Simulation summary

## IS4V (P-1, #2)
DFT-r2SCAN results
largest atomic moment: 0.74 μB
magnetisation: 0.00 T
size of the spin polarisation at Fermi level: 0.00 %
lead of parallel spins over the best other order: -39 meV per magnetic atom